{"formula": "ordered Nb₂MoSi₀.₅Ge₁.₅", "sg": "Amm2", "xc": "DFT-r2SCAN", "density of states within about 0.4 eV of the Fermi energy [states/eV per atom]": 0.598, "polycrystalline shear modulus in the Voigt-Reuss-Hill approximation [GPa]": 110.2, "Young's modulus (Voigt–Reuss–Hill average) [GPa]": 279.6, "ΔH_mix relative to Nb₂MoSi₂ (P4/mbm) and Nb₂MoGe₂ (P4/mbm) [meV/atom]": 0.295, "Poisson's ratio (Voigt–Reuss–Hill average)": 0.269, "longitudinal sound speed in the polycrystalline material [km/s]": 6.437}